Calculated properties

compound	system	method	remark	result
gaseous ScH(OiPr)2	name: hydridodiisopropoxoscandium	ωB97M-V//ωB97X-D3(BJ)	not checked against measurements	vertical ionization energy 9.32 eV; adiabatic ionization energy (the cation is rearranged) 7.31 eV; vertical electron affinity 0.10 eV; adiabatic electron affinity 0.35 eV; anion vertical detachment energy 0.55 eV
splitting of Si(CH₃)₂(OH)–OSi(OH)₃ (a cluster mimicking low-k organosilica) at the Si–O bond by F⁻ in water	3 further explicit waters, etchant at 1 mol/L, associative path	PBE0-D3(BJ)/SMD//B3LYP-D4	this method missed its lab check	Gibbs energy of the reactant complex relative to the separated reactants (25 °C) -2.8 kJ/mol; Gibbs energy of the intermediate relative to the separated reactants (adduct, 25 °C) 55.2 kJ/mol; Gibbs energy of the second transition state relative to the separated reactants (Si-O breaks, 25 °C) 76.2 kJ/mol; Gibbs energy of the product complex relative to the separated reactants (25 °C) 25.6 kJ/mol
Al₂O₃/4H-SiC(0001)	O atom (bonded to 3 Al at 1.75 to 1.94 Å; 3.4 Å from the defect's centre; 5.0 Å into the amorphous Al2O3 from the interface at the C face (000-1) of 4H-SiC) at an O vacancy (charge 0; 5.3 Å into the amorphous Al2O3 from the interface at the C face (000-1) of 4H-SiC) in a stack	PBEsol ΔSCF on HSE06 geometries	atoms' shifts narrowly missed their lab check; one small model of the interface	core-level O 1s binding-energy shift (relative to the mean line inside the amorphous Al2O3 without the defect) -0.73 eV; initial-state part of the O 1s shift (relative to the mean line inside the amorphous Al2O3 without the defect) -0.67 eV; final-state (screening) part of the O 1s shift (relative to the mean line inside the amorphous Al2O3 without the defect) -0.06 eV
interstitially incorporated Ir in amorphous HfAl₂O₅	charge 0, mean over cells' lowest sites	r²SCAN	not checked against measurements; a learned potential made the glass; the glass settled further in some cells	solution energy (against bulk Ir) 3.84 eV; solution energy (against a free Ir atom) -3.26 eV
amorphous In-Ga-Zn-O (In:Ga:Zn = 2:1:3)	Zn atom (bonded to 4 O; 3.42 Å from the defect) at an O vacancy (charge 0; the missing O was bonded to 2 In and 2 Zn; nearest metals In at 1.6 Å, Zn at 1.8 Å, In at 2.3 Å, Zn at 2.5 Å and Zn at 3.4 Å)	HSE06 on r²SCAN geometries	such values missed their lab check; a learned potential made the glass	quadrupole coupling C_Q of ⁶⁷Zn 18.6 MHz
F on O's site in amorphous In-Ga-Zn oxide (In:Ga:Zn = 3:1:1)	at an O site originally bonded to Ga at 1.83 Å, In at 2.07 Å, In at 2.20 Å	HISS	a learned potential made the glass; not checked against measurements; one site in one model	Fermi level, counted upwards from the conduction band minimum, at which the ion takes two electrons and parts into a neutral O vacancy and a distant ion (charge +1) -0.01 eV
amorphous In-Ga-Zn-O (In:Ga:Zn = 10:1:1)	O atom (bonded to 3 In; 1.79 Å from the defect) at interstitial H (charge +1; as a hydroxyl; nearest metals Zn at 2.5 Å, In at 2.8 Å, In at 2.9 Å, In at 3.0 Å and In at 3.0 Å)	r²SCAN	such values missed their lab check; a learned potential made the glass; the structure isn't a minimum in HSE06; includes a lasting rearrangement of the glass	quadrupole coupling C_Q of ¹⁷O -3.96 MHz; field-gradient asymmetry η 0.67
OH-terminated amorphous InGaZnO₄ (6.9 OH nm⁻²)	loss peak (mostly the O-H stretch of OH bonded to two Zn) in the infrared difference spectrum (after less before, reacting groups only, field normal to the surface, 20 cm-1 line width) of the step O-H* + HfCl4 → O-HfCl3* + HCl, 1.2 nm² cell	r²SCAN+rVV10	not checked against measurements; one small patch, and a learned potential made the glass; the product may have lower forms	infrared intensity lost (per cell, as that of one line of the same height) 2.8 km/mol